Computed values

According to DFT (PBEsol), ordered Ta0.5Nb1.5Mo (P-3m1, No. 164) has a ΔEf of -0.08 eV atom⁻¹. At the PBE+D3 level, ordered Ge0.875Si0.125(001) (C2/m, No. 12) (slab thickness 8.0 Å, H-passivated) shows a calculated Eg^dir of 1.185 eV.